| Formula | System | Functional | Remark | Base-10 logarithm of the uptake rate on Ru(0001) relative to SiOCH at 150 °C | Base-10 logarithm of the uptake rate on Ru(0001) relative to SiOCH at 250 °C | Base-10 logarithm of the uptake rate on Ru(0001) relative to SiOCH at 350 °C |
|---|---|---|---|---|---|---|
| bare Ru(0001) versus methylated amorphous SiO2 (a model of SiOCH), with 2.8 Si-CH3 and 1.4 OH per nm² | initial uptake of bis(ethylcyclopentadienyl)ruthenium after the inhibitor acetic acid (100 Pa; a full layer wherever it stays), precursor at 10 Pa | transition-state theory on rev-vdW-DF2//r2SCAN+rVV10 (no better than guessing on published processes) | this method missed its lab check on sticking probabilities; first steps on ideal surfaces, not a film's selectivity; one patch of a glass that a learned potential made; the slab may have a lower form; this approach missed its lab check on selectivity; uptake on Ru(0001) is rough | -14.3 | -12.7 | -11.5 |